Sc8CS4 (R-3m), neutral S vacancy defect (site 2 of 2), supercell size: 26 atoms | r2SCAN | average outward displacement of the defect's nearest neighbors: -0.051 Å | displacement d_max of the most displaced host atom: 0.081 Å
NbTi3Zr2N6 (Pm), neutral antisite Zr on the Ti sublattice (site 3 of 3), supercell size: 24 atoms | r2SCAN | average outward displacement of the defect's nearest neighbors: 0.060 Å | displacement d_max of the most displaced host atom: 0.072 Å